Calculated properties

formula, symmetry, case, theory, result
FeAs2O, No. 26, "neutral V_O, 32-atom supercell", evGW0@r2SCAN, computed largest Eg near the Fermi energy 0.836 eV; computed occupied-unoccupied gap 0.836 eV
CdZnSeTe, No. 24, "neutral Te_i, 32 atoms per supercell, pure elements as reference", DFT-HSE06, E_f 2.0 eV